[PBEsol ΔSCF on r²SCAN+rVV10 geometries] amorphous Al2O3 with 7.2 F per nm², surface Al atom (bonded to F and 2 O, and to Cl of the adsorbate; 1.0 Å below the adsorbate-free surface's top heavy atom) beside intact adsorbed TaCl5, coverage 0.90 per nm² (remark: its lab check passed, but had no case like this; one small patch, and a learned potential made the glass; the surface is metastable, as it has a lower form; its calibration, in a metal, may not carry over; a bond of the surface opens): Al 2p3/2 BE (vs. E_vac of the adsorbate-free surface, one-point calibration to experiment) = 80.62 eV